First-principles data

compound  space group  system  method  remark  result
HfZrSi2O8  I-4m2  +3% biaxial strain in the (001) plane  DFT (PBEsol)  doubtful  strain energy per atom 21.09 meV/atom
titanium tantalum carbide (TiTaC2)  R-3m, rhombohedral  (0001) plane strained biaxially by +0.5%  SevenNet-0 (machine-learned potential)  -  strain energy per atom 0.657 meV/atom; average in-plane stress (tensile positive) 1.992 GPa
ordered ZnS0.2Se0.4Te0.4  R3m, rhombohedral  uniaxial [11-20] strain of +2.4%  Stillinger-Weber (force field)  -  strain energy per atom 4.427 meV/atom; uniaxial stress σ (positive in tension) 2.321 GPa
β-Sn3N4  P63/m  -1% biaxial strain in the (0001) plane  SCAN  -  strain energy per atom 2.729 meV/atom; average in-plane stress (tensile positive) -2.421 GPa
ordered Cd0.75Hg0.25Te  Pm, monoclinic  uniaxial [010] strain of +1.5%  SevenNet-0 (machine-learned potential)  -  strain energy per atom 0.675 meV/atom; uniaxial stress σ (positive in tension) 0.391 GPa
cobalt nickel boride (CoNiB)  Ima2, orthorhombic  (001) biaxial strain, ε∥ = -1.5%, ε⊥ = 0  MACE-MPA-0 (machine-learned potential)  -  strain energy per atom 6.869 meV/atom; average in-plane stress (tensile positive) -8.744 GPa
In6SbAs2P3  P31m  -2% biaxial strain in the (0001) plane  DFT (PBE)  -  strain energy per atom 8.270 meV/atom; average in-plane stress (tensile positive) -2.345 GPa
indium(III) telluride  Imm2, orthorhombic  uniaxial [001] strain of +1%  DFT (PBE)  -  strain energy per atom 0.199 meV/atom; uniaxial stress σ (positive in tension) 0.168 GPa
cubic perovskite CsHgF3  Pm-3m  -1.2% biaxial strain in the (001) plane  RPBE  -  strain energy per atom 1.461 meV/atom; average in-plane stress (tensile positive) -0.844 GPa
rhombohedral GaLaO3  -  (0001) plane strained biaxially by -1.2%  DFT (PBE)  -  strain energy per atom 3.880 meV/atom; average in-plane stress (tensile positive) -4.311 GPa
RuVO4  Cmmm  -0.5% biaxial strain in the (001) plane  SevenNet-0 (machine-learned potential)  doubtful: it relaxed to a cell whose proportions differ from the given one's by over 8%  strain energy per atom 0.345 meV/atom; average in-plane stress (tensile positive) -1.039 GPa
ordered BaHf0.5Zr0.5O3  P4/mmm, tetragonal  (110) plane strained biaxially by -1.6%  DFT (PBEsol)  -  strain energy per atom 8.403 meV/atom; average in-plane stress (tensile positive) -5.719 GPa
Fe4SnGe7  Amm2  +2% biaxial strain in the (100) plane, other dimensions held  SevenNet-l3i5 (machine-learned potential)  -  strain energy per atom 8.859 meV/atom; average in-plane stress (tensile positive) 4.373 GPa
lithium carbide (LiC6)  P6/mmm, hexagonal  (0001) plane strained biaxially by -1.5%  PET-OMAD-S (machine-learned potential)  -  strain energy per atom 12.95 meV/atom; average in-plane stress (tensile positive) -16.95 GPa
SiO2  P6222  -2% biaxial strain in the (11-20) plane  DFT (PBE)  -  strain energy per atom 7.334 meV/atom; average in-plane stress (tensile positive) -3.992 GPa
ordered GaAs0.5Sb0.5  Pmm2, orthorhombic  (001) plane strained biaxially by -1%  DFT (PBE)  -  strain energy per atom 1.577 meV/atom; average in-plane stress (tensile positive) -0.910 GPa
Co6Pd intermetallic  C2/m, monoclinic  (001) plane strained biaxially by +1.2%  PET-OMat-S (machine-learned potential)  -  strain energy per atom 2.714 meV/atom; average in-plane stress (tensile positive) 3.054 GPa
anti-K2NiF4-type Ba4Sb2O  -  uniaxial [110] strain of -3%  DFT (PBE)  -  strain energy per atom 6.562 meV/atom; uniaxial stress σ (positive in tension) -1.906 GPa
niobium-tin  Pm-3m, cubic  (111) plane strained biaxially by -1%  SevenNet-l3i5 (machine-learned potential)  -  strain energy per atom 1.110 meV/atom; average in-plane stress (tensile positive) -0.955 GPa
Ni2Cu3 intermetallic  C2/m, monoclinic  (100) plane strained biaxially by -0.75%  DFT (PBE)  -  strain energy per atom 0.829 meV/atom; average in-plane stress (tensile positive) -1.969 GPa
CaC2-type barium peroxide  -  strained +3.6% in shear between [001] and [100]  PET-OMAD-S+D3(BJ) (machine-learned potential)  -  strain energy per atom 1.797 meV/atom; shear stress component 1.019 GPa
In2AlAs2Sb  Imm2  -2% uniaxial strain along [001]  PBE+D3  -  strain energy per atom 1.653 meV/atom; uniaxial stress σ (positive in tension) -0.891 GPa
ordered W0.5Mo0.5S1.25Se0.75  P3m1, trigonal  (0001) plane strained biaxially by +1.2%  rVV10  -  strain energy per atom 4.099 meV/atom; average in-plane stress (tensile positive) 2.725 GPa
AlGaV2Se8  C2  +0.75% biaxial strain in the (001) plane  DFT (PBEsol)  -  strain energy per atom 0.417 meV/atom; average in-plane stress (tensile positive) 0.344 GPa
chromium palladium cobalt oxide (CrPd3Co2O6)  C2/m, monoclinic  (001) plane strained biaxially by -1.5%  PET-OMat-S (machine-learned potential)  -  strain energy per atom 4.637 meV/atom; average in-plane stress (tensile positive) -4.664 GPa
CoAg3 intermetallic  Pmm2, orthorhombic  uniaxial [100] strain of +1.5%  PET-OMat-S (machine-learned potential)  -  strain energy per atom 1.216 meV/atom; uniaxial stress σ (positive in tension) 1.547 GPa
Ag5CuSn6 intermetallic  P-3m1, trigonal  (0001) biaxial strain, ε∥ = -1.5%, ε⊥ = 0  PBE+D3(BJ)  doubtful  strain energy per atom 5.792 meV/atom
SnF4  I4/mmm  -0.8% biaxial strain in the (001) plane  rev-vdW-DF2  -  strain energy per atom 2.161 meV/atom; average in-plane stress (tensile positive) -2.352 GPa
ordered W0.75Mo0.25O3  P4, tetragonal  (001) plane strained biaxially by -1%  PET-OMAD-S (machine-learned potential)  -  strain energy per atom 1.260 meV/atom; average in-plane stress (tensile positive) -1.550 GPa
ordered CdS0.5Se0.5  R3m, rhombohedral  (0001) plane strained biaxially by -2%  DFT (PBEsol)  -  strain energy per atom 6.687 meV/atom; average in-plane stress (tensile positive) -1.886 GPa
SnGeSi2O8  P2/m  +3% uniaxial strain along [010], other dimensions held  rigid-ion Morse (force field)  -  strain energy per atom 11.64 meV/atom; uniaxial stress σ (positive in tension) 12.60 GPa
Sc2GeSiO7  Cm, monoclinic  (001) biaxial strain, ε∥ = +1.6%, ε⊥ = 0  HSE06 hybrid DFT  doubtful: it includes the strain energy of another functional's geometry  strain energy per atom 4.203 meV/atom